DFT results

DFT (r2SCAN) predicts that Sr<sub>23</sub>ZnZr<sub>4</sub>O<sub>32</sub> (space group #8) has a cell volume per atom of 17 Å³ per atom. DFT (r2SCAN) predicts that GdSn<sub>22</sub>TaO<sub>48</sub> (space group #35) has an incompressibility of 204 GPa. GW (G0W0 from r2SCAN) predicts that silver(III) fluoride (space group #15) (start: r²SCAN) has a calculated band gap E<sub>g</sub> of 1.4 eV. r2SCAN+rVV10 predicts that Na<sub>3</sub>SbBr<sub>6</sub> (space group #14) has a magnetization M of 0.0 μB per atom. DFT (r2SCAN) predicts that AlB2-type titanium diboride (space group #191) has a density of 4.52 g/cm^3, an energy relative to competing phases of -259 meV atom⁻¹, an E<sub>coh</sub> of 6.79 eV per atom and a Fermi-level density of states of 0.12 per eV per atom. Measurements on it find a density of 4.5 g/cm³ (whisker) and a cohesive energy of 435 kcal/mol (298 K). r2SCAN+rVV10 gives Cs<sub>2</sub>RbMg<sub>3</sub>F<sub>9</sub> (space group #166) a density of 4.29 g/cm^3, an energy relative to competing phases of 17 meV atom⁻¹ and an E<sub>coh</sub> of 4.61 eV per atom. DFT (r2SCAN) predicts that the (001) Mn<sub>3</sub>GaGe<sub>4</sub> surface (space group #118) has a surface energy σ of 1.0 J/m2. DD-r2SCANH with spin-orbit coupling gives strontium zirconium trioxide (space group #62) an E<sub>g</sub>^dir − E<sub>g</sub> (DD-r2SCANH) of 0.03 eV. r2SCAN+rVV10 predicts that a neutral Hg vacancy in CuHg3Br7 (space group R-3) (remark: unsure) has a M<sub>tot</sub>(with vacancy) − M<sub>tot</sub>(pristine) of 0.00 Bohr magnetons. DFT (r2SCAN) gives Ca2NiSi2 (space group C2/m) a density of 3.22 g/cm^3, an E<sub>coh</sub> of 4.18 eV per atom and a Fermi-level density of states of 0.522 per eV per atom. DFT (r2SCAN) predicts that KPt5Ge2 (space group I4/mcm) has a magnetization M of 0.0 μB per atom. DFT (r2SCAN) predicts that Gd2CrSiO8 (space group I-4m2) has a density of 5.51 g/cm^3, an energy relative to competing phases of -11 meV atom⁻¹ and an E<sub>coh</sub> of 6.26 eV per atom.